Computed values

SevenNet-0 (machine-learned potential) gives Nb6CoRh (space group Pm-3) (1/1 superlattice) a Debye temperature from elastic constants of 303.8 K. PBEsol predicts that ordered NbIrSi0.5Ge0.5 (space group P-6m2) has a Debye temperature from elastic constants of 398.5 K.